r²SCAN gives Cr₂PdCsO₈ (space group P3̄) an electron density of states mass of 7.0 m_e, an effective density of conduction states at 300 K of 4.6e+20 per cm³, a distance to the next conduction band of its spin of 0.15 eV, a hole mass of 5.3 m_e, a hole density of states mass of 7.8 m_e and an effective density of valence states at 300 K of 5.5e+20 per cm³.
r²SCAN gives Zn₂Cu₃Ca₄As₅ (space group P6₃/mmc) an electron density of states mass of 0.43 m_e, an effective density of conduction states at 300 K of 7.1e+18 per cm³, a distance to the next conduction band of 0.00 eV, a hole mass of 0.25 m_e, a hole density of states mass of 0.55 m_e and an effective density of valence states at 300 K of 1e+19 per cm³.
r2SCAN+U gives TiV3O8 (space group Cc) an electron density of states mass of 2.2 m_e, an effective density of conduction states at 300 K of 8.2e+19 per cm³, a distance to the next conduction band of its spin of 0.00 eV, a distance to the conduction bottom of the other spin of 0.86 eV, a hole mass of 2.9 m_e and a hole density of states mass of 3.4 m_e.
r²SCAN predicts that TaCa₂Na₃S₆ (space group C2/m) has an electron density of states mass of 2.0 m_e, an effective density of conduction states at 300 K of 7.3e+19 per cm³, a distance to the next conduction band of 0.16 eV, a hole mass of 1.1 m_e, a hole density of states mass of 1.9 m_e and an effective density of valence states at 300 K of 6.8e+19 per cm³.
r²SCAN gives KNaPrNbO5 (space group P4/nmm) an electron density of states mass of 0.88 m_e, an effective density of conduction states at 300 K of 2.1e+19 per cm³, a distance to the next conduction band of 0.44 eV, a hole mass of 2.0 m_e, a hole density of states mass of 3.4 m_e and an effective density of valence states at 300 K of 1.6e+20 per cm³.
r2SCAN+rVV10 predicts that KCs₅H₆ (space group C2/m) has an electron density of states mass of 0.72 m_e, an effective density of conduction states at 300 K of 1.5e+19 per cm³, a distance to the next conduction band of 0.74 eV, a hole mass of 0.89 m_e, a hole density of states mass of 1.9 m_e and an effective density of valence states at 300 K of 6.5e+19 per cm³.
r²SCAN gives NaBaYWO6 (space group F-43m) an electron density of states mass of 3.0 m_e, an effective density of conduction states at 300 K of 1.3e+20 per cm³, a distance to the next conduction band of 0.08 eV, a hole mass of 2.4 m_e, a hole density of states mass of 9.5 m_e and an effective density of valence states at 300 K of 7.4e+20 per cm³.
r2SCAN+rVV10 predicts that Pd₂N₂F₃ (space group C2/m) has an electron density of states mass of 3.6 m_e, an effective density of conduction states at 300 K of 1.7e+20 per cm³, a distance to the next conduction band of its spin of 0.44 eV, a hole mass of 1.8 m_e, a hole density of states mass of 6.2 m_e and an effective density of valence states at 300 K of 3.9e+20 per cm³.
r2SCAN+rVV10 gives C₇H₁₂NO₅P (space group P1̄) an electron density of states mass of 5.1 m_e, an effective density of conduction states at 300 K of 2.9e+20 per cm³, a distance to the next conduction band of 0.04 eV, a hole mass of 7.7 m_e, a hole density of states mass of 9.1 m_e and an effective density of valence states at 300 K of 6.9e+20 per cm³.
r2SCAN+U predicts that Fe₃OF₅ (space group P1) has an electron density of states mass of 13 m_e, an effective density of conduction states at 300 K of 1.2e+21 per cm³, a distance to the next conduction band of its spin of 0.10 eV, a distance to the conduction bottom of the other spin of 0.63 eV, a hole density of states mass of 19 m_e and an effective density of valence states at 300 K of 2e+21 per cm³.
r2SCAN+rVV10 gives Cs2DyErSe4 (space group P-3m1) an electron density of states mass of 1.1 m_e, an effective density of conduction states at 300 K of 3e+19 per cm³, a distance to the next conduction band of 0.30 eV, a hole mass of 0.90 m_e, a hole density of states mass of 3.1 m_e and an effective density of valence states at 300 K of 1.4e+20 per cm³.
r2SCAN+rVV10 gives Na2CaRuCl8 (space group P2/m) an electron density of states mass of 9.6 m_e, an effective density of conduction states at 300 K of 7.5e+20 per cm³, a distance to the next conduction band of its spin of 0.00 eV, a hole mass of 43 m_e, a hole density of states mass of 17 m_e and an effective density of valence states at 300 K of 1.7e+21 per cm³.
r2SCAN+rVV10 gives PdP₄F₁₂ (space group I4̄3m) an electron density of states mass of 13 m_e, an effective density of conduction states at 300 K of 1.1e+21 per cm³, a distance to the next conduction band of 0.01 eV, a hole mass of 4.9 m_e, a hole density of states mass of 15 m_e and an effective density of valence states at 300 K of 1.5e+21 per cm³.
r²SCAN predicts that SrPtIrO6 (space group P312) has an electron density of states mass of 6.2 m_e, an effective density of conduction states at 300 K of 3.9e+20 per cm³, a distance to the next conduction band of its spin of 0.24 eV, a hole mass of 3.4 m_e, a hole density of states mass of 6.4 m_e and an effective density of valence states at 300 K of 4e+20 per cm³.
r2SCAN+rVV10 predicts that PCl₃ (space group Pnma) has an electron density of states mass of 4.6 m_e, an effective density of conduction states at 300 K of 2.5e+20 per cm³, a distance to the next conduction band of 0.00 eV, a hole mass of 2.0 m_e, a hole density of states mass of 3.0 m_e and an effective density of valence states at 300 K of 1.3e+20 per cm³.
r²SCAN gives K3GeO3(NH2) (space group P-1) an electron density of states mass of 0.45 m_e, an effective density of conduction states at 300 K of 7.5e+18 per cm³, a distance to the next conduction band of 2.25 eV, a hole mass of 31 m_e, a hole density of states mass of 16 m_e and an effective density of valence states at 300 K of 1.7e+21 per cm³.
r2SCAN+rVV10 gives SnCuSbSe₃ (space group P2₁/m) an electron density of states mass of 0.95 m_e, an effective density of conduction states at 300 K of 2.3e+19 per cm³, a distance to the next conduction band of 0.00 eV, a hole mass of 0.31 m_e, a hole density of states mass of 1.2 m_e and an effective density of valence states at 300 K of 3.2e+19 per cm³.
r²SCAN predicts that Cr₄AlPdS₈ (space group I4̄m2) has an electron density of states mass of 5.7 m_e, an effective density of conduction states at 300 K of 3.4e+20 per cm³, a distance to the next conduction band of its spin of 0.66 eV, a hole mass of 2.3 m_e, a hole density of states mass of 4.0 m_e and an effective density of valence states at 300 K of 2e+20 per cm³.
r2SCAN+U predicts that KMgMoF6 (space group Imma) has an electron density of states mass of 0.64 m_e, an effective density of conduction states at 300 K of 1.3e+19 per cm³, a distance to the next conduction band of its spin of 0.39 eV, a distance to the conduction bottom of the other spin of 0.07 eV, a hole mass of 4.0 m_e and a hole density of states mass of 4.7 m_e.
r2SCAN+U predicts that Ni₂CaK₃F₉ (space group P3̄m1) has an electron density of states mass of 20 m_e, an effective density of conduction states at 300 K of 2.2e+21 per cm³, a distance to the next conduction band of its spin of 0.06 eV and a distance to the next valence band of its spin of 0.00 eV.
r²SCAN gives Ti₂Tb₂O₅S₂ (space group I4/mmm) an electron density of states mass of 2.1 m_e, an effective density of conduction states at 300 K of 7.6e+19 per cm³, a distance to the next conduction band of 0.02 eV, a hole mass of 0.76 m_e, a hole density of states mass of 2.4 m_e and an effective density of valence states at 300 K of 9.6e+19 per cm³.
r²SCAN predicts that Hg₆Ge₂O₇ (space group C2/m) has an electron density of states mass of 1.8 m_e, an effective density of conduction states at 300 K of 6.1e+19 per cm³, a distance to the next conduction band of 0.91 eV, a hole mass of 1.3 m_e, a hole density of states mass of 4.1 m_e and an effective density of valence states at 300 K of 2.1e+20 per cm³.
r²SCAN gives Ag₅CaF₈ (space group I4̄) an electron density of states mass of 9.8 m_e, an effective density of conduction states at 300 K of 7.7e+20 per cm³, a distance to the next conduction band of its spin of 1.12 eV, a distance to the conduction bottom of the other spin of 1.17 eV, a hole mass of 10 m_e and a hole density of states mass of 7.7 m_e.
r²SCAN gives MgAl₂(PO₄)₂(OH)₂·8H₂O (space group P1̄) an electron density of states mass of 0.51 m_e, an effective density of conduction states at 300 K of 9.1e+18 per cm³, a distance to the next conduction band of 1.65 eV, a hole mass of 7.5 m_e, a hole density of states mass of 7.6 m_e and an effective density of valence states at 300 K of 5.2e+20 per cm³.